[DFT (PBEsol)] HfTe in P-6m2: near-Fermi-level density of states (DOS, window half-width ≈ 0.4 eV) = 0.189 states/eV per atom
[HSE06+D3(BJ)] HfPtS2Se2 in P3m1, neutral vacant Pt site, 24-atom simulation cell: calculated maximum bandgap in the neighbourhood of the Fermi energy = 0.838 eV, calculated HOMO-LUMO gap = 0.838 eV